rhombohedral SrMg3 (R-3m) by r²SCAN -> small-sphere absorption in water over the 400–700 nm range 23 μm²/μm³, small-sphere absorption in water over the 700–1350 nm range 3.9 μm²/μm³